crystal; system; method; remark; slab excess energy over the bulk crystal and isolated NH3 and H2O at 0 K, divided by the combined area of both faces [J m-2]; formation energy relative to bulk monoclinic P21/c and gas-phase NH3 and H2O at 0 K [meV per cation]
freestanding HfO2 membrane with (111) faces and 5 cation layers, derived from the cubic Fm-3m polymorph; each face with 2 O exchanged for NH per 44 Å²; LDA on r2SCAN+rVV10 geometries; "not checked against measurements; the film left that phase as it relaxed, and what it became depends on the search"; 1.878; 681.6